Calculated properties

Crystal & Space group & Theory & Remark & Orientationally averaged effective hole mass (harmonic average) [m0] \\
\hline
Li3PO4 & Pnma & LDA & doubtful & 4.015 \\